crystal  space group  case  theory  result
triclinic Sr$_{4}$HfGe$_{3}$O$_{12}$  No. 2  -  GGA-PBEsol  frequency of the lowest Γ-point optical mode (negative values denote imaginary frequencies) 24.34 cm-1; average ε$_{∞}$ 4.524; orientationally averaged refractive index in the long-wavelength limit 2.127
bismuthinite (bismuth(III) sulfide)  -  sheared by +1.2% between the [010] and [100] axes  r2SCAN+D3(BJ)  frequency of the lowest Γ-point optical mode (negative values denote imaginary frequencies) 18.77 cm-1